Simulation summary

1. amorphous InGaZnO4 (cooled at 3 K/ps), In atom (neighbours O at 2.10, 2.11, 2.19, 2.26, 2.32 and 2.51 Å; nearest metal Ga at 3.22 Å; 4.41 Å from the defect) at interstitial H (charge 0; as H on metal; nearest metals Zn at 1.7 Å, Zn at 1.8 Å, Ga at 2.9 Å, Zn at 3.4 Å and Zn at 3.5 Å): LAK on r2SCAN geometries (remark: a learned potential made the glass; this form is never the stable one in HSE06) net s spin on the atom (in its PAW sphere) -0.003 electrons, net p spin on the atom (in its PAW sphere) -0.002 electrons, net d spin on the atom (in its PAW sphere) 0.003 electrons